Relaxed structures from a DFT study of C on Si's site near the interface of Al2O3 on 4H-SiC(0001)

They can include metastable forms and reference structures, such as a clean host or a free molecule. Learned potentials proposed many of the starting structures, and made any amorphous part.

A periodic cell (Al50C76H4O81Si74, charge -2), relaxed in r2SCAN:
285
Lattice="11.0974 0 0 -0.4268 11.0892 0 0.2194 0.2714 24.2736" pbc="T T T"
C 8.181 0.769 0.123
C 10.329 3.054 0.222
C 7.318 3.718 0.207
C 4.287 4.412 0.175
C 6.491 6.629 0.217
C 0.448 8.18 0.206
C 5.589 9.603 0.176
C 0.063 0.064 0.293
C 5.179 1.49 0.315
C 3.436 7.488 0.276
C 8.686 8.887 0.253
C 2.592 10.451 0.289
C 2.216 2.311 0.381
C 1.297 5.214 0.381
C 9.466 5.953 0.42
Si 6.489 0.238 0.817
Si 8.607 2.493 0.803
Si 4.747 6.164 0.775
Si 6.899 8.374 0.794
Si 0.462 1.814 0.893
Si 5.614 3.241 0.852
Si 7.736 5.42 0.904
Si 1.714 6.993 0.883
Si 3.931 9.181 0.911
Si 0.88 9.871 0.896
Si 9.006 10.655 0.863
Si 3.497 1.047 0.991
Si 2.642 4.03 1.01
Si 9.923 7.673 0.992
Si 10.71 4.716 1.06
C 6.478 0.266 2.727
C 8.602 2.491 2.73
C 4.748 6.2 2.704
C 6.923 8.408 2.703
C 3.482 1.034 2.83
C 0.498 1.78 2.779
C 5.613 3.239 2.753
C 2.626 4.004 2.848
C 7.742 5.438 2.777
C 1.766 6.951 2.783
C 9.901 7.682 2.833
C 3.905 9.18 2.777
C 0.929 9.899 2.781
C 9.033 10.639 2.753
C 10.726 4.717 2.884
Si 1.764 0.534 3.431
Si 9.874 1.274 3.406
Si 6.895 1.989 3.396
Si 3.923 2.768 3.447
Si 9.004 4.205 3.443
Si 6.03 4.968 3.4
Si 3.061 5.739 3.428
Si 8.181 7.169 3.407
Si 5.205 7.924 3.377
Si 2.21 8.675 3.444
Si 10.312 9.415 3.433
Si 7.325 10.129 3.397
Si 4.356 10.883 3.433
Si 0.919 3.488 3.47
Si 0.076 6.457 3.473
C 1.765 0.539 5.307
C 9.876 1.274 5.295
C 6.879 1.981 5.31
C 3.91 2.764 5.317
C 0.924 3.489 5.337
C 9.019 4.206 5.321
C 6.035 4.968 5.29
C 3.062 5.727 5.311
C 0.087 6.451 5.34
C 8.195 7.166 5.264
C 5.207 7.929 5.267
C 2.228 8.682 5.339
C 10.32 9.416 5.311
C 7.321 10.125 5.278
C 4.333 10.889 5.307
Si 3.471 1.039 5.94
Si 0.484 1.763 5.947
Si 8.578 2.482 5.947
Si 2.633 4 5.948
Si 7.749 5.462 5.932
Si 4.775 6.221 5.935
Si 9.884 7.683 5.939
Si 9.014 10.633 5.931
Si 6.458 0.231 5.986
Si 5.619 3.243 5.951
Si 10.731 4.722 5.953
Si 1.796 6.96 5.966
Si 6.916 8.398 5.968
Si 3.963 9.171 5.991
Si 0.931 9.906 5.967
C 6.999 8.317 7.744
C 3.429 1.085 7.797
C 0.471 1.775 7.826
C 8.546 2.459 7.829
C 5.601 3.248 7.827
C 2.621 4.016 7.829
C 10.732 4.725 7.83
C 7.759 5.432 7.804
C 4.774 6.22 7.811
C 1.82 6.981 7.844
C 9.927 7.691 7.807
C 0.939 9.924 7.839
C 9.013 10.639 7.803
C 6.349 0.178 7.881
C 4.005 9.267 7.89
Si 8.083 0.701 8.443
Si 2.18 2.291 8.442
Si 10.265 2.983 8.437
Si 7.305 3.748 8.449
Si 4.345 4.504 8.437
Si 9.448 5.984 8.43
Si 6.501 6.732 8.403
Si 8.561 8.894 8.389
Si 10.723 11.119 8.432
Si 5.139 1.465 8.462
Si 1.35 5.247 8.458
Si 3.554 7.509 8.457
Si 0.511 8.197 8.45
Si 2.71 10.461 8.494
C 5.027 10.205 8.691
C 5.474 9.77 10.181
C 8.094 0.785 10.345
C 5.149 1.602 10.328
C 10.257 2.999 10.322
C 4.32 4.518 10.34
C 9.451 6.015 10.31
C 6.458 6.715 10.299
C 8.572 8.954 10.276
C 10.705 11.135 10.322
C 2.181 2.305 10.365
C 7.317 3.81 10.375
C 1.322 5.226 10.367
C 3.459 7.472 10.362
C 0.48 8.183 10.359
C 2.568 10.461 10.395
Si 6.823 8.483 10.832
Si 0.459 1.775 10.899
Si 8.538 2.508 10.885
Si 5.613 3.3 10.915
Si 2.62 4.026 10.938
Si 10.678 4.746 10.933
Si 4.771 6.252 10.932
Si 9.837 7.745 10.937
Si 3.851 9.211 10.941
Si 8.974 10.659 10.887
Si 6.361 0.324 10.963
Si 3.472 1.093 10.972
Si 7.767 5.575 11.007
Si 1.754 6.943 10.954
Si 0.883 9.91 10.956
H 0.483 1.724 12.379
H 4.746 6.21 12.429
O 10.571 4.687 12.524
O 6.854 8.384 12.467
O 9.068 10.748 12.534
O 6.17 0.352 12.614
O 8.435 2.451 12.565
O 5.619 3.233 12.602
O 2.773 4.04 12.632
O 7.957 5.764 12.649
O 1.828 6.886 12.634
O 9.705 7.931 12.603
O 3.746 9.269 12.614
O 0.856 9.718 12.619
O 3.622 1.193 12.668
Al 4.037 2.944 13.539
Al 8.027 7.503 13.471
Al 4.235 10.841 13.45
Al 9.354 4.121 13.646
Al 9.544 1.072 13.724
Al 6.898 2.387 13.739
Al 1.996 8.505 13.655
Al 10.121 9.464 13.66
Al 2.543 5.449 13.904
O 10.313 2.642 14.144
O 10.434 11.139 14.432
O 7.95 1.057 14.61
O 5.147 2.006 14.65
O 7.733 3.801 14.582
O 8.631 8.962 14.588
O 2.696 10.142 14.605
O 3.924 4.425 14.727
O 2.862 7.104 14.73
O 0.443 8.785 14.772
Al 1.056 11.035 14.847
O 1.996 1.659 14.919
O 1.261 4.56 14.96
O 9.758 5.256 15.041
Al 0.695 2.808 15.054
O 5.124 10.505 15.143
O 7.593 6.86 15.2
Al 7.953 5.183 15.686
Al 6.676 11.201 15.771
Al 0.132 5.504 15.965
Al 3.799 9.632 16.056
Al 4.726 1.382 16.23
Al 8.125 8.4 16.189
Al 4.423 4.403 16.409
Al 2.825 7.174 16.482
O 10.937 2.409 16.642
O 0.957 6.905 16.623
Al 0.351 8.63 16.587
O 0.564 10.665 16.617
O 6.202 4.399 16.765
O 4.519 8.016 16.818
O 6.382 1.39 16.902
O 2.299 8.89 16.857
O 7.346 10.026 16.894
O 3.45 11.134 17.032
O 4.029 2.78 17.127
O 9.68 8.469 17.138
O 8.864 5.082 17.299
O 3.236 5.546 17.268
Al 0.213 0.941 17.529
O 0.326 4.722 17.634
Al 6.83 2.966 17.679
Al 10.016 3.587 17.749
O 7.274 7.451 17.702
Al 1.901 10.446 17.854
O 8.508 2.641 18.086
Al 5.614 7.782 18.198
Al 8.626 6.488 18.347
O 1.815 1.105 18.371
Al 1.863 5.174 18.409
O 9.633 11.246 18.526
Al 3.26 2.11 18.564
O 0.567 9.067 18.62
Al 7.111 10.318 18.677
O 5.531 9.485 18.885
Al 9.887 9.076 18.975
O 10.601 2.651 19.25
O 2.362 3.557 19.193
Al 9.136 1.478 19.399
O 6.148 3.46 19.357
O 9.813 7.238 19.41
O 2.676 10.008 19.356
O 4.586 1.187 19.473
O 5.351 6.463 19.516
O 7.357 0.814 19.553
O 8.172 9.297 19.603
O 1.686 6.435 19.682
Al 4.294 10.469 19.672
O 8.126 5.51 19.753
Al 1.77 8.421 19.834
Al 6.466 5.116 19.941
Al 0.998 2.837 20.108
Al 5.914 2.043 20.45
O 3.376 8.129 20.599
Al 9.431 6.28 20.915
O 10.199 9.712 20.914
O 1.513 1.366 21.034
Al 4.422 6.895 21.072
O 9.614 1.161 21.2
O 0.684 4.176 21.193
Al 1.51 5.805 21.432
Al 8.524 9.183 21.403
O 4.517 10.319 21.433
Al 11.151 0.258 21.488
O 1.361 9.083 21.523
O 4.423 2.548 21.602
O 3.426 5.461 21.598
O 11.023 6.839 21.725
O 8.283 7.392 21.701
O 7.206 2.333 21.785
O 6.451 5.141 21.777
O 5.736 7.876 21.849
O 9.253 4.684 22.005
Al 3.023 9.327 22.048
O 7.276 10.355 21.963
Al 2.978 1.436 22.129
Al 8.263 0.938 22.39
Al 7.661 3.948 22.521
Al 5.76 9.595 22.491
Al 3.944 4.055 22.625
Al 6.889 6.779 22.571
Al 0.009 8.501 22.551
Al 10.847 4.199 22.744
O 2.758 10.953 23.028
O 0.398 0.339 23.138
O 3.524 8.021 23.115
O 9.386 9.136 23.103
O 2.603 2.813 23.174
O 1.233 5.259 23.22
H 5.373 1.751 23.495
H 9.737 6.273 23.606

A periodic cell (Al50C76H4O81Si74, charge -2), relaxed in r2SCAN:
285
Lattice="11.0974 0 0 -0.4268 11.0892 0 0.2194 0.2714 24.2736" pbc="T T T"
C 8.155 0.788 0.122
C 10.302 3.069 0.226
C 7.291 3.739 0.217
C 4.261 4.426 0.178
C 6.463 6.647 0.225
C 0.415 8.195 0.204
C 5.562 9.618 0.178
C 0.034 0.082 0.288
C 5.153 1.508 0.316
C 3.408 7.5 0.279
C 8.656 8.905 0.26
C 2.565 10.464 0.284
C 2.19 2.325 0.378
C 1.27 5.225 0.378
C 9.436 5.97 0.428
Si 6.461 0.256 0.817
Si 8.581 2.512 0.807
Si 4.718 6.179 0.78
Si 6.869 8.393 0.803
Si 0.436 1.83 0.894
Si 5.587 3.259 0.859
Si 7.708 5.444 0.92
Si 1.681 7.003 0.875
Si 3.9 9.195 0.909
Si 0.848 9.89 0.886
Si 8.978 10.675 0.864
Si 3.47 1.062 0.988
Si 2.615 4.045 1.01
Si 9.889 7.69 0.998
Si 10.682 4.732 1.063
C 6.446 0.289 2.727
C 8.575 2.518 2.733
C 4.716 6.22 2.709
C 6.882 8.437 2.715
C 3.453 1.053 2.825
C 0.471 1.801 2.779
C 5.586 3.261 2.759
C 2.599 4.02 2.848
C 7.711 5.473 2.8
C 1.725 6.958 2.767
C 9.854 7.702 2.845
C 3.864 9.197 2.77
C 0.888 9.924 2.764
C 9 10.665 2.755
C 10.694 4.736 2.887
Si 1.737 0.553 3.427
Si 9.848 1.302 3.408
Si 6.871 2.011 3.398
Si 3.895 2.783 3.448
Si 5.998 4.991 3.408
Si 3.026 5.758 3.427
Si 8.13 7.213 3.441
Si 5.16 7.948 3.382
Si 2.156 8.685 3.415
Si 10.277 9.438 3.428
Si 7.292 10.159 3.397
Si 4.322 10.898 3.432
Si 0.89 3.509 3.473
Si 8.972 4.233 3.454
Si 0.035 6.477 3.475
C 1.746 0.557 5.306
C 9.859 1.312 5.295
C 6.866 2.007 5.309
C 3.89 2.777 5.32
C 0.898 3.515 5.34
C 8.983 4.25 5.332
C 6.005 4.994 5.298
C 3.028 5.747 5.311
C 0.03 6.475 5.34
C 8.123 7.236 5.335
C 5.153 7.957 5.272
C 2.152 8.682 5.274
C 10.28 9.442 5.299
C 7.299 10.168 5.284
C 4.308 10.895 5.299
Si 3.467 1.039 5.937
Si 0.472 1.785 5.949
Si 5.606 3.26 5.94
Si 2.613 4.017 5.947
Si 4.74 6.245 5.938
Si 0.894 9.913 5.941
Si 9.01 10.673 5.931
Si 6.435 0.261 5.979
Si 8.565 2.52 5.962
Si 10.701 4.749 5.961
Si 7.708 5.507 5.95
Si 1.743 6.974 5.957
Si 9.843 7.725 5.962
Si 6.829 8.484 5.989
Si 3.862 9.173 5.982
C 3.467 1.046 7.807
C 0.492 1.799 7.828
C 8.578 2.525 7.837
C 5.625 3.245 7.819
C 2.623 4.012 7.827
C 10.709 4.747 7.837
C 7.717 5.543 7.825
C 4.745 6.236 7.816
C 1.738 6.936 7.833
C 9.856 7.742 7.828
C 3.748 9.141 7.765
C 0.887 9.927 7.816
C 9.059 10.698 7.786
C 6.477 0.178 7.865
C 6.826 8.594 7.881
Si 5.203 1.467 8.422
Si 2.213 2.281 8.441
Si 10.284 3.014 8.438
Si 4.344 4.507 8.436
Si 9.438 6.027 8.45
Si 3.463 7.504 8.418
Si 0.473 8.196 8.445
Si 2.631 10.382 8.408
Si 10.74 11.151 8.431
Si 8.141 0.707 8.47
Si 7.325 3.797 8.453
Si 1.327 5.236 8.456
Si 6.43 6.815 8.461
Si 8.53 9.034 8.472
C 6.378 9.917 8.685
C 5.776 9.747 10.158
C 5.214 1.569 10.297
C 10.317 3.022 10.325
C 4.355 4.518 10.335
C 9.48 6.024 10.331
C 3.496 7.486 10.333
C 8.641 8.961 10.342
C 2.638 10.452 10.326
C -0.326 11.139 10.333
C 8.199 0.84 10.353
C 2.234 2.302 10.357
C 7.351 3.826 10.375
C 1.359 5.234 10.371
C 6.486 6.749 10.352
C 0.517 8.185 10.355
Si 4.017 9.249 10.776
Si 6.5 0.352 10.946
Si 3.525 1.073 10.933
Si 0.513 1.784 10.9
Si 8.606 2.547 10.888
Si 5.649 3.292 10.9
Si 2.654 4.026 10.93
Si 4.782 6.266 10.935
Si 1.804 6.961 10.943
Si 9.041 10.68 10.909
Si 10.722 4.758 10.95
Si 7.798 5.575 11.026
Si 9.895 7.744 10.966
Si 6.929 8.479 10.979
Si 0.962 9.898 10.954
H 0.544 1.742 12.38
H 4.726 6.213 12.432
O 4.076 9.415 12.428
O 10.603 4.679 12.541
O 6.319 0.507 12.609
O 3.688 1.173 12.631
O 8.497 2.49 12.569
O 5.644 3.228 12.582
O 2.801 4.022 12.626
O 1.846 6.88 12.627
O 9.759 7.901 12.638
O 6.928 8.336 12.588
O 0.917 9.679 12.622
O 9.105 10.742 12.558
O 7.998 5.726 12.671
Al 4.382 10.873 13.378
Al 4.075 2.924 13.518
Al 8.103 7.432 13.533
Al 9.369 4.072 13.639
Al 6.93 2.311 13.683
Al 1.875 8.408 13.723
Al 10.12 9.439 13.686
Al 9.599 1.047 13.752
Al 2.567 5.403 13.908
O 10.364 2.61 14.149
O 10.496 11.104 14.43
O 2.704 10.01 14.536
O 8.006 1.025 14.623
O 5.162 1.957 14.622
O 7.747 3.744 14.587
O 8.656 8.932 14.624
O 3.953 4.394 14.725
O 2.837 7.051 14.742
O 0.393 8.685 14.79
Al 1.123 11.014 14.818
O 2.054 1.632 14.908
O 1.292 4.526 14.97
Al 0.74 2.776 15.063
O 9.777 5.199 15.052
O 5.163 10.469 15.087
O 7.639 6.811 15.235
Al 7.97 5.12 15.695
Al 6.695 11.176 15.764
Al 0.15 5.468 15.968
Al 3.821 9.582 15.982
Al 4.73 1.367 16.21
Al 8.132 8.37 16.214
Al 4.44 4.38 16.411
Al 2.838 7.141 16.494
O 10.97 2.367 16.642
Al 0.356 8.591 16.617
O 0.597 10.626 16.59
O 0.971 6.862 16.659
O 6.217 4.369 16.765
O 4.54 7.982 16.789
O 2.316 8.853 16.843
O 6.383 1.362 16.888
O 7.346 10.001 16.901
O 3.469 11.087 16.958
O 4.036 2.756 17.122
O 9.683 8.442 17.158
O 8.874 5.045 17.315
O 3.254 5.518 17.276
Al 0.242 0.893 17.517
O 0.337 4.68 17.631
Al 6.839 2.931 17.674
Al 10.028 3.548 17.74
O 7.277 7.43 17.715
Al 1.945 10.422 17.813
O 8.519 2.597 18.062
Al 5.613 7.761 18.191
O 1.848 1.072 18.34
Al 1.862 5.165 18.406
Al 8.63 6.458 18.351
O 9.664 11.216 18.529
Al 3.262 2.105 18.567
O 0.567 9.039 18.612
Al 7.099 10.296 18.678
O 5.525 9.46 18.886
Al 9.886 9.058 18.981
O 2.357 3.543 19.196
O 10.597 2.633 19.253
O 2.687 9.985 19.328
Al 9.142 1.448 19.387
O 6.152 3.443 19.351
O 9.806 7.221 19.419
O 7.355 0.797 19.544
O 4.587 1.171 19.462
O 5.341 6.449 19.513
O 8.172 9.292 19.608
O 1.681 6.425 19.681
Al 4.295 10.452 19.672
O 8.116 5.497 19.762
Al 1.769 8.413 19.828
Al 6.457 5.102 19.94
Al 0.987 2.84 20.114
Al 5.905 2.035 20.449
O 3.366 8.123 20.603
Al 9.416 6.275 20.924
O 10.192 9.693 20.932
O 1.503 1.36 21.022
Al 4.414 6.887 21.068
O 9.598 1.142 21.19
O 0.665 4.178 21.192
Al 1.495 5.806 21.433
Al 8.504 9.181 21.41
O 4.502 10.316 21.432
Al 11.14 0.252 21.483
O 1.351 9.088 21.514
O 4.407 2.547 21.595
O 3.412 5.46 21.598
O 11.01 6.841 21.729
O 8.268 7.388 21.709
O 7.193 2.333 21.786
O 6.433 5.139 21.779
O 5.721 7.875 21.85
O 9.236 4.684 22.014
Al 3.009 9.328 22.048
O 7.255 10.355 21.963
Al 2.962 1.439 22.125
Al 8.249 0.937 22.389
Al 7.643 3.95 22.529
Al -0.014 8.512 22.54
Al 5.742 9.594 22.496
Al 3.928 4.057 22.626
Al 6.872 6.78 22.578
Al 10.83 4.201 22.747
O 2.738 10.958 23.022
O 0.37 0.372 23.133
O 3.506 8.027 23.116
O 9.355 9.149 23.11
O 2.586 2.818 23.168
O 1.215 5.256 23.218
H 5.351 1.772 23.495
H 9.703 6.287 23.614

A periodic cell (Al50C76H4O81Si74, charge -1, net moment 1 μB), relaxed in r2SCAN:
285
Lattice="11.0974 0 0 -0.4268 11.0892 0 0.2194 0.2714 24.2736" pbc="T T T"
C 8.177 0.774 0.124
C 10.325 3.058 0.224
C 7.314 3.722 0.21
C 4.283 4.416 0.178
C 6.486 6.634 0.221
C 0.442 8.186 0.206
C 5.585 9.607 0.179
C 0.058 0.067 0.296
C 5.175 1.494 0.318
C 3.431 7.493 0.281
C 8.68 8.891 0.257
C 2.588 10.456 0.291
C 2.212 2.316 0.381
C 1.293 5.218 0.382
C 9.462 5.957 0.423
Si 6.485 0.242 0.814
Si 8.603 2.497 0.8
Si 4.742 6.169 0.774
Si 6.893 8.378 0.795
Si 0.457 1.818 0.89
Si 5.61 3.246 0.851
Si 7.732 5.425 0.903
Si 1.707 6.998 0.88
Si 3.926 9.186 0.911
Si 0.876 9.875 0.895
Si 9 10.659 0.862
Si 3.492 1.052 0.99
Si 2.638 4.035 1.008
Si 9.918 7.678 0.989
Si 10.706 4.72 1.059
C 6.472 0.271 2.729
C 8.597 2.495 2.733
C 4.742 6.205 2.708
C 6.915 8.414 2.71
C 3.476 1.039 2.831
C 0.493 1.784 2.78
C 5.608 3.244 2.758
C 2.621 4.008 2.849
C 7.737 5.443 2.781
C 1.76 6.955 2.785
C 9.893 7.686 2.835
C 3.9 9.185 2.781
C 0.923 9.903 2.786
C 9.026 10.644 2.757
C 10.721 4.721 2.885
Si 1.759 0.539 3.427
Si 9.87 1.279 3.403
Si 6.891 1.994 3.391
Si 3.916 2.771 3.444
Si 8.999 4.209 3.441
Si 6.025 4.975 3.396
Si 3.055 5.743 3.425
Si 8.174 7.175 3.406
Si 5.197 7.929 3.375
Si 2.206 8.678 3.439
Si 10.305 9.418 3.427
Si 7.319 10.135 3.394
Si 4.35 10.889 3.426
Si 0.914 3.492 3.467
Si 0.07 6.46 3.47
C 1.761 0.543 5.311
C 9.872 1.278 5.297
C 6.875 1.984 5.314
C 3.904 2.765 5.321
C 0.918 3.493 5.338
C 9.014 4.212 5.322
C 6.03 4.975 5.289
C 3.057 5.73 5.311
C 0.08 6.455 5.341
C 8.185 7.173 5.271
C 5.197 7.936 5.276
C 2.223 8.685 5.343
C 10.31 9.419 5.309
C 7.313 10.132 5.285
C 4.326 10.895 5.306
Si 3.468 1.04 5.937
Si 0.478 1.768 5.944
Si 8.576 2.488 5.943
Si 5.616 3.252 5.934
Si 2.627 4.004 5.945
Si 7.744 5.466 5.929
Si 4.766 6.224 5.931
Si 9.878 7.685 5.935
Si 0.919 9.906 5.947
Si 9.01 10.64 5.927
Si 6.448 0.237 5.976
Si 10.726 4.725 5.951
Si 1.788 6.96 5.962
Si 6.909 8.403 5.961
Si 3.955 9.182 5.982
C 3.443 1.067 7.814
C 0.472 1.773 7.825
C 8.544 2.463 7.828
C 5.607 3.263 7.815
C 2.62 4.012 7.829
C 10.728 4.726 7.831
C 7.753 5.442 7.804
C 4.768 6.228 7.811
C 1.814 6.982 7.842
C 9.912 7.692 7.805
C 6.976 8.337 7.754
C 0.916 9.911 7.825
C 9.004 10.641 7.802
C 6.333 0.159 7.9
C 4.02 9.293 7.915
Si 5.15 1.536 8.442
Si 10.267 2.985 8.441
Si 4.336 4.511 8.442
Si 9.445 5.984 8.435
Si 6.494 6.731 8.412
Si 8.56 8.898 8.398
Si 10.71 11.126 8.437
Si 8.091 0.712 8.453
Si 2.179 2.29 8.451
Si 7.313 3.758 8.454
Si 1.347 5.243 8.461
Si 3.542 7.501 8.468
Si 0.496 8.181 8.453
Si 2.616 10.443 8.47
C 5.269 9.975 8.597
C 5.503 9.74 10.154
C 8.1 0.785 10.345
C 5.151 1.59 10.309
C 10.259 2.996 10.324
C 4.322 4.512 10.341
C 9.45 6.012 10.312
C 6.457 6.714 10.303
C 8.571 8.951 10.282
C 10.709 11.129 10.322
C 2.183 2.299 10.367
C 7.316 3.808 10.375
C 1.323 5.221 10.369
C 3.456 7.463 10.362
C 0.478 8.178 10.355
C 2.576 10.455 10.372
Si 6.371 0.311 10.941
Si 0.46 1.772 10.905
Si 8.54 2.509 10.895
Si 5.615 3.292 10.919
Si 2.62 4.022 10.945
Si 10.678 4.743 10.937
Si 4.771 6.245 10.94
Si 9.837 7.741 10.946
Si 6.837 8.468 10.857
Si 3.86 9.201 10.921
Si 8.977 10.657 10.896
Si 3.473 1.088 10.97
Si 7.768 5.572 11.015
Si 1.75 6.938 10.962
Si 0.887 9.901 10.957
H 0.488 1.72 12.382
H 4.746 6.206 12.435
O 10.57 4.689 12.526
O 6.855 8.379 12.482
O 9.067 10.747 12.537
O 6.165 0.306 12.577
O 8.432 2.451 12.567
O 5.616 3.217 12.599
O 2.773 4.032 12.633
O 7.953 5.767 12.649
O 1.822 6.882 12.634
O 9.707 7.93 12.606
O 3.775 9.269 12.581
O 0.87 9.707 12.611
O 3.63 1.178 12.656
Al 4.247 10.818 13.443
Al 4.029 2.928 13.55
Al 8.03 7.497 13.489
Al 9.548 1.069 13.732
Al 9.365 4.124 13.662
Al 1.976 8.489 13.672
Al 10.123 9.46 13.674
Al 6.905 2.404 13.757
Al 2.545 5.438 13.918
O 10.319 2.639 14.144
O 10.452 11.139 14.419
O 7.946 1.055 14.601
O 5.156 1.996 14.644
O 7.741 3.808 14.584
O 8.631 8.962 14.591
O 2.7 10.127 14.585
O 3.927 4.415 14.729
O 2.859 7.097 14.73
O 0.435 8.769 14.771
Al 1.073 11.049 14.848
O 2.017 1.673 14.896
O 1.261 4.56 14.962
O 9.762 5.26 15.046
Al 0.702 2.81 15.058
O 5.134 10.487 15.125
O 7.594 6.858 15.204
Al 7.949 5.183 15.702
Al 6.676 11.194 15.767
Al 0.134 5.506 15.974
Al 3.807 9.626 16.048
Al 4.732 1.389 16.233
Al 8.126 8.401 16.197
Al 4.43 4.406 16.413
Al 2.829 7.174 16.486
O 10.948 2.405 16.639
O 0.963 6.904 16.63
Al 0.355 8.629 16.594
O 0.574 10.674 16.608
O 6.215 4.397 16.759
O 4.523 8.014 16.816
O 2.301 8.892 16.845
O 6.388 1.389 16.896
O 7.348 10.026 16.894
O 3.457 11.132 17.012
O 4.037 2.784 17.13
O 9.683 8.471 17.138
O 8.871 5.081 17.305
O 3.242 5.546 17.268
Al 0.222 0.943 17.541
O 0.332 4.718 17.636
Al 6.838 2.962 17.683
O 7.278 7.45 17.703
Al 10.024 3.583 17.751
Al 1.912 10.449 17.846
O 8.516 2.637 18.084
Al 5.617 7.782 18.198
O 1.829 1.104 18.369
Al 1.868 5.176 18.412
Al 8.631 6.488 18.352
O 9.643 11.238 18.531
Al 3.267 2.117 18.57
O 0.57 9.07 18.615
Al 7.111 10.318 18.678
O 5.534 9.484 18.886
Al 9.889 9.08 18.974
O 10.612 2.641 19.245
O 2.367 3.56 19.198
O 2.686 10.002 19.343
Al 9.141 1.473 19.399
O 6.153 3.461 19.355
O 9.816 7.243 19.413
O 4.591 1.187 19.471
O 5.353 6.463 19.514
O 7.36 0.816 19.552
O 8.175 9.301 19.604
O 1.688 6.439 19.682
Al 4.298 10.469 19.673
O 8.129 5.511 19.757
Al 1.773 8.425 19.832
Al 6.468 5.117 19.942
Al 1.002 2.84 20.113
Al 5.918 2.044 20.449
O 3.374 8.131 20.606
Al 9.433 6.285 20.917
O 10.199 9.707 20.928
O 1.515 1.367 21.037
Al 4.423 6.895 21.066
O 9.616 1.16 21.201
O 0.682 4.181 21.193
Al 1.509 5.811 21.432
Al 8.518 9.184 21.404
O 4.513 10.324 21.435
Al 11.154 0.259 21.49
O 1.362 9.096 21.52
O 4.424 2.551 21.603
O 3.425 5.465 21.601
O 11.024 6.845 21.728
O 8.282 7.394 21.705
O 7.207 2.335 21.787
O 6.449 5.143 21.779
O 5.732 7.878 21.852
O 9.252 4.688 22.01
Al 3.022 9.329 22.049
O 7.271 10.358 21.965
Al 2.981 1.438 22.129
Al 8.263 0.94 22.388
Al 7.66 3.951 22.52
Al 0.002 8.514 22.541
Al 5.756 9.597 22.491
Al 3.944 4.059 22.622
Al 6.887 6.782 22.57
Al 10.846 4.201 22.742
O 2.758 10.956 23.035
O 0.395 0.34 23.142
O 3.521 8.03 23.123
O 9.376 9.14 23.11
O 2.604 2.815 23.176
O 1.231 5.26 23.223
H 5.37 1.758 23.498
H 9.733 6.277 23.609
